First-principles data

- trigonal Hf<sub>5</sub>TiC<sub>3</sub>N<sub>3</sub> (P3m1), silicon on the carbon site (site 1 of 3), 1 in every 9 substituted: DFT-HSE06 density of states within about 0.4 eV of the Fermi level 0.212 states/eV per atom
- tetragonal LaRhSn<sub>5</sub> (P4/mmm): optB86b-vdW density of states within about 0.4 eV of the Fermi level 0.510 states/eV per atom
- monoclinic Y<sub>2</sub>Cr<sub>2</sub>C<sub>3</sub> (C2/m), boron on the carbon site (3-fold site), 1 in every 12 substituted: AM05 density of states within about 0.4 eV of the Fermi level 0.628 states/eV per atom
- ScFeSi (P4/nmm), neutral Sc vacancy, 24-atom cell: DFT-PBEsol density of states within about 0.4 eV of the Fermi level 0.869 states/eV per atom
- Ge7Si4C3 (R3m): AM05 density of states within about 0.4 eV of the Fermi level 0.091 states/eV per atom
- lacunar spinel Mo<sub>4</sub>GaSe<sub>8</sub>, iron on the gallium site, 1 in every 4 substituted: DFT-PBEsol density of states within about 0.4 eV of the Fermi level 0.583 states/eV per atom, spin polarisation near the Fermi level 1.03 %, net spin moment of the cell 1.201 μB, largest spin moment on one atom 3.164 μB
- hexagonal Hf<sub>3</sub>GaC<sub>2</sub> (P6<sub>3</sub>/mmc), neutral nitrogen interstitial, 36-atom supercell: DFT-HSE06 density of states within about 0.4 eV of the Fermi level 0.208 states/eV per atom
- SnGe (R3m): vdW-DF2 density of states within about 0.4 eV of the Fermi level 0.075 states/eV per atom
- MnAl2Si (P63/mmc), Fe substituting for Al, 1 in 16: mBEEF (remark: doubtful) density of states within about 0.4 eV of the Fermi level 0.433 states/eV per atom, spin polarisation near the Fermi level -10.59 %, net spin moment of the cell 4.969 μB, largest spin moment on one atom 2.569 μB
- tetragonal Ti<sub>3</sub>WZn<sub>2</sub> (P4/mmm), gold on the zinc site, 1 in every 8 substituted: DFT-r2SCAN density of states within about 0.4 eV of the Fermi level 0.839 states/eV per atom
- TaMnIrRh (I-4m2), neutral Rh-on-Ir antisite, 32-atom cell: HISS density of states within about 0.4 eV of the Fermi level 0.356 states/eV per atom, net spin moment of the cell 0.000 μB, largest spin moment on one atom 4.322 μB
- hexagonal ScZrPd<sub>4</sub>Ga<sub>2</sub> (P-6m2), neutral zirconium vacancy, 32-atom supercell: r²SCAN+SOC density of states within about 0.4 eV of the Fermi level 0.539 states/eV per atom
- hexagonal Ba<sub>4</sub>SrGaAl<sub>5</sub> (P-6m2), zinc on the gallium site, 1 in every 4 substituted: DFT-r2SCAN density of states within about 0.4 eV of the Fermi level 0.623 states/eV per atom
- MnAgZn (P4/nmm): DFT-r2SCAN density of states within about 0.4 eV of the Fermi level 0.572 states/eV per atom
- TiVPt6 (P4/mmm), Fe substituting for V, 1 in 4: mBEEF density of states within about 0.4 eV of the Fermi level 0.661 states/eV per atom, spin polarisation near the Fermi level 21.00 %, net spin moment of the cell 9.729 μB, largest spin moment on one atom 3.612 μB
- monoclinic ZrFe<sub>10</sub>Si<sub>2</sub> (C2/m): r²SCAN+rVV10 density of states within about 0.4 eV of the Fermi level 0.536 states/eV per atom, spin polarisation near the Fermi level -17.74 %, largest spin moment on one atom 2.847 μB
- tetragonal NbAu<sub>3</sub> (P4/mmm), silver on the gold site (next to 8 Au and 4 Nb), 1 in every 24 substituted: r²SCAN+SOC density of states within about 0.4 eV of the Fermi level 0.530 states/eV per atom
- Ca4MgIn3 (R-3m), Si substituting for In (14-fold site), 1 in 12: vdW-DF-cx density of states within about 0.4 eV of the Fermi level 0.475 states/eV per atom
- trigonal NbTi<sub>2</sub>Si<sub>2</sub>C<sub>5</sub> (P3m1), boron on the carbon site (next to 3 Si and 1 Ti), 1 in every 15 substituted: HISS density of states within about 0.4 eV of the Fermi level 0.207 states/eV per atom
- full-Heusler Co<sub>2</sub>FeAl, germanium on the cobalt site, 1 in every 16 substituted: MS-PBEl density of states within about 0.4 eV of the Fermi level 0.277 states/eV per atom, spin polarisation near the Fermi level 34.57 %, net spin moment of the cell 41 μB, largest spin moment on one atom 2.871 μB
- tetragonal MgAgZn<sub>2</sub>Se<sub>4</sub> (I-42m), copper on the zinc site, 1 in every 8 substituted: optB88-vdW density of states within about 0.4 eV of the Fermi level 0.539 states/eV per atom
- hexagonal TiNb<sub>2</sub>Zn<sub>6</sub> (P6/mmm), neutral hydrogen interstitial, 27-atom supercell: vdW-DF-cx density of states within about 0.4 eV of the Fermi level 0.552 states/eV per atom
- V5Cr (Cmmm): DFT-r2SCAN density of states within about 0.4 eV of the Fermi level 1.309 states/eV per atom
- monoclinic Ta<sub>5</sub>W<sub>2</sub>VC<sub>8</sub> (Cm), neutral tantalum vacancy (site 1 of 5), 48-atom supercell: DFT-r2SCAN density of states within about 0.4 eV of the Fermi level 0.325 states/eV per atom
- monoclinic Hf<sub>3</sub>CuZn<sub>8</sub> (Cm), neutral zinc vacancy (site 4 of 4), 36-atom supercell: DFT-HSE06 density of states within about 0.4 eV of the Fermi level 0.475 states/eV per atom
- Sc<sub>4</sub>C<sub>2</sub>F<sub>3</sub>, phosphorus on the carbon site in a sheet, 1 in every 8 substituted: r²SCAN-L density of states within about 0.4 eV of the Fermi level 0.315 states/eV per atom
- cubic Pt<sub>3</sub>S<sub>4</sub> (Pm-3n): DFT-PBEsol density of states within about 0.4 eV of the Fermi level 1.052 states/eV per atom
- tetragonal ThIr<sub>2</sub>Ge<sub>2</sub> (P4/nmm), neutral iridium vacancy (5-fold site), 40-atom supercell: r²SCAN+SOC density of states within about 0.4 eV of the Fermi level 0.470 states/eV per atom
- trigonal MgInVCl<sub>6</sub> (P312), neutral interstitial vanadium, 27-atom supercell: DFT-r2SCAN density of states within about 0.4 eV of the Fermi level 0.274 states/eV per atom, spin polarisation near the Fermi level 99.58 %, net spin moment of the cell 11 μB, largest spin moment on one atom 2.440 μB
- trigonal SrAu<sub>2</sub>AgZn<sub>2</sub> (P-3m1), neutral antisite gold on the silver sublattice, 36-atom supercell: HISS (remark: doubtful) density of states within about 0.4 eV of the Fermi level 0.347 states/eV per atom
- tetragonal BaSr<sub>4</sub>Ca<sub>4</sub> (I4/mmm), lanthanum on the strontium site, 1 in every 12 substituted: DFT-PBEsol density of states within about 0.4 eV of the Fermi level 1.464 states/eV per atom
- cubic Sr<sub>2</sub>Ir<sub>2</sub>O<sub>7</sub> (Fd-3m): DFT-HSE06 density of states within about 0.4 eV of the Fermi level 0.386 states/eV per atom, spin polarisation near the Fermi level -22.61 %, largest spin moment on one atom 0.334 μB